compound & system & functional & remark & result \\
\hline
Mo(CO)₆ adsorbed on the Mo(111) surface & - & detailed balance with unit sticking on RPBE//rev-vdW-DF2 & the same calculation in rev-vdW-DF2 missed its lab check on binding energies & log10 of the desorption rate constant in s⁻¹ at 200 °C 0.2 \\
HiPr-amd adsorbed on Al-terminated NiAl(100) & HiPr-amd: N,N'-diisopropylacetamidine & detailed balance with unit sticking on optB88-vdW//rev-vdW-DF2 & the same calculation in rev-vdW-DF2 missed its lab check on binding energies & log10 of the desorption rate constant in s⁻¹ at 200 °C -9.5; log10 of the desorption rate constant in s⁻¹ at 300 °C -4.2; log10 of the desorption rate constant in s⁻¹ at 400 °C -0.5 \\
RuCp2 adsorbed on Al/Ru-terminated RuAl(110) & - & detailed balance with unit sticking on rev-vdW-DF2 & this method missed its lab check on binding energies & log10 of the desorption rate constant in s⁻¹ at 200 °C 7.4; log10 of the desorption rate constant in s⁻¹ at 300 °C 9.0; log10 of the desorption rate constant in s⁻¹ at 400 °C 10.0 \\
CH$_{3}$CHO on the Al/Cu-terminated η2-CuAl(001) surface, with a the longest and b the shortest cell axis & - & detailed balance with unit sticking on r²SCAN+rVV10//rev-vdW-DF2 & the same calculation in rev-vdW-DF2 missed its lab check on binding energies & log10 of the desorption rate constant in s⁻¹ at 200 °C -2.5; log10 of the desorption rate constant in s⁻¹ at 300 °C 1.0; log10 of the desorption rate constant in s⁻¹ at 400 °C 3.4 \\
(CH$_{3}$)$_{3}$CNH$_{2}$ on Hf/N-terminated HfN(100) & - & detailed balance with unit sticking on optB88-vdW//rev-vdW-DF2 & the same calculation in rev-vdW-DF2 missed its lab check on binding energies & log10 of the desorption rate constant in s⁻¹ at 200 °C 2.9; log10 of the desorption rate constant in s⁻¹ at 300 °C 5.3; log10 of the desorption rate constant in s⁻¹ at 400 °C 6.9 \\
CH$_{3}$CH$_{2}$CH$_{2}$N(CH$_{3}$)CH$_{3}$ adsorbed on the Al/Cu-terminated (101) surface of θ-CuAl$_{2}$ & - & detailed balance with unit sticking on rev-vdW-DF2 & this method missed its lab check on binding energies & log10 of the desorption rate constant in s⁻¹ at 200 °C 6.1; log10 of the desorption rate constant in s⁻¹ at 300 °C 8.0; log10 of the desorption rate constant in s⁻¹ at 400 °C 9.4 \\
CH$_{3}$NHCH$_{2}$CH$_{2}$N(CH$_{3}$)CH$_{3}$ surface species on a Ni$_{2}$Al$_{3}$(10$\bar{1}$1) slab with aluminum termination & - & detailed balance with unit sticking on rev-vdW-DF2 & this method missed its lab check on binding energies & log10 of the desorption rate constant in s⁻¹ at 200 °C 0.6; log10 of the desorption rate constant in s⁻¹ at 300 °C 3.9; log10 of the desorption rate constant in s⁻¹ at 400 °C 6.2 \\
Al(C$_{2}$H$_{5}$)$_{2}$Cl surface species on an Al$_{3}$Ta(110) slab with aluminum termination & - & detailed balance with unit sticking on rev-vdW-DF2 & this method missed its lab check on binding energies; some starts fell apart, so it may be short-lived & log10 of the desorption rate constant in s⁻¹ at 200 °C 0.6 \\